Calculated properties

Calculations on cubic La3Y2Ga3O12 (lanthanum yttrium gallium oxide) in Ia-3d, No. 230 with r²SCAN yield a F_vib(50 K) of 60 meV atom⁻¹, a F_vib(100 K) of 58 meV atom⁻¹, a F_vib(200 K) of 48 meV atom⁻¹, a F_vib(298 K) of 30 meV atom⁻¹, a F_vib(600 K) of -62 meV atom⁻¹ and a F_vib(1000 K) of -240 meV atom⁻¹.
Calculations on p-type carriers in monoclinic Ag2Mg2TeO6 in C2/m, No. 12 with HSE06 + SOC yield a Seebeck coefficient at 600 K and a carrier concentration of 1e+18 cm⁻³ of 674 μV K⁻¹, a Seebeck coefficient at 600 K and a carrier concentration of 1e+19 cm⁻³ of 475 μV K⁻¹, a Seebeck coefficient at 600 K and a carrier concentration of 1e+20 cm⁻³ of 280 μV K⁻¹ and a Seebeck coefficient at 600 K and a carrier concentration of 1e+21 cm⁻³ of 107 μV K⁻¹.
With r²SCAN+U, we obtain for monoclinic Sr2FeSbO6 in P21/c, No. 14 (for T = 300 K) a lattice thermal conductivity of 2.9 W m⁻¹ K⁻¹, an isotopically pure κph of 2.9 W m⁻¹ K⁻¹, a lattice thermal conductivity at a grain size of 100 nm of 2.6 W m⁻¹ K⁻¹, a phonon thermal diffusivity Dph of 1.1 mm²/s, a constant-volume volumetric heat capacity ρc_v of 2.68 MJ/(m³ K) and a heat-capacity-weighted anharmonic linewidth-to-frequency ratio in percent of 3.1.
Calculations on Cs2SnGe3O9 in P63/m (at 300 K) with r²SCAN yield a phononic part of the thermal conductivity for heat flow along the crystallographic a axis of 1.6 W m⁻¹ K⁻¹, a κph ∥ b of 1.6 W m⁻¹ K⁻¹ and a LTC along the c-axis of 2.3 W m⁻¹ K⁻¹.